DFT results

With ωB97X-D3(BJ), we obtain for gaseous SiF3(OEt)⁻ (doublet, anion of: ethoxytrifluorosilane) (remark: the ion is at best metastable) a maximum F-Si-O angle of 165 deg.